Simulation summary

compound, symmetry, method, result
C6H6Au2N4Sn, C2/c, r2SCAN+rVV10, single-crystal elastic constant C44 2.7 GPa; single-crystal elastic constant C55 18.2 GPa; single-crystal elastic constant C66 10.2 GPa; single-crystal elastic constant C15 23.2 GPa; single-crystal elastic constant C25 2.1 GPa; single-crystal elastic constant C35 23.3 GPa
VLi2F4, "Imma, no. 74", r2SCAN+U, distance between the nearest lithium and fluorine atoms 1.90 angstrom; distance between the nearest vanadium and fluorine atoms 2.06 angstrom
AgY6Te5, "C2/m, no. 12", r2SCAN+rVV10, absorption cross section per unit volume of a small sphere in water from 400 to 700 nm 21 μm²/μm³; absorption cross section per unit volume of a small sphere in water from 700 to 1350 nm 11 μm²/μm³
Cr3AlZn2S8, "R-3m, no. 166", r2SCAN, effective mass of electrons 0.79 m_e